With rVV10, we obtain for a nanosheet of MoSSe in R3m (4 layers) (remark: doubtful) an EA of 3.94 eV.
With HSE12s, we obtain for the (11$\bar{2}$0) face of RbLiTeCl$_{6}$ in P312 (6.6 Å film) an EA of 4.65 eV.
With HSE12s, we obtain for the (1 1 0) face of Rb$_{2}$Co$_{2}$NiS$_{4}$ in Fmmm (7.3 Å film) an EA of 3.18 eV.
Calculations on the (1 0 0) face of SrCu$_{2}$SiS$_{4}$ in I$\bar{4}$2m (9.2 Å film) with DFT (r2SCAN) yield an EA of 3.37 eV.
Calculations on the (11$\bar{2}$0) face of TaTi$_{2}$O$_{6}$ in P$\bar{3}$1m (9.9 Å film) with DFT (r2SCAN) yield an EA of 4.25 eV.
Calculations on the (0 1 0) face of Ag$_{2}$CdSiS$_{3}$Se in Cm (15.7 Å film) with hybrid DFT (HSE06) yield an EA of 4.26 eV.
With DFT (r2SCAN), we obtain for the (010) surface of InGa3P2As2 in Cm (8.0 Å film) an EA of 3.94 eV.
With r²SCAN+rVV10, we obtain for the (11$\bar{2}$0) face of SrSbAsO$_{6}$ in P312 (5.1 Å film) an EA of 3.29 eV.
Calculations on the (010) surface of Mg2Cd2S3Se in Cm (10.3 Å film) with r²SCAN+D3(BJ)-ATM yield an EA of 3.57 eV.
Calculations on the (11-20) surface of InGa2N2As in P3m1 (7.1 Å film) with vdW-DF3-opt1 yield an EA of 4.69 eV.
In experiments on CeO2 (Fm-3m), the electron affinity is 4 eV (from conduction band minimum versus vacuum). With DFT (r2SCAN), we obtain for the (1 1 1) face of ceria (CeO$_{2}$) (6.2 Å film) an EA of 4.38 eV.
Calculations on the (0 0 1) face of BaScTe$_{3}$ in C2/m (8.1 Å film) with hybrid DFT (HSE06) yield an EA of 4.19 eV.
Calculations on the (0 1 0) face of PbSnSSe in Cm (4.2 Å film) with DFT (r2SCAN) yield an EA of 3.77 eV.
With DFT (r2SCAN), we obtain for the (1 0 0) Li2RbF3 surface in No. 71 (3.8 Å thick film) an EA of 0.60 eV.
Calculations on a nanosheet of PbBi$_{2}$Po$_{4}$ in R$\bar{3}$m (2 layers) with SCAN+rVV10 yield an EA of 4.70 eV.
With HLE16, we obtain for the (001) surface of Pb2STe in C2/m (21.5 Å film) an EA of 3.73 eV.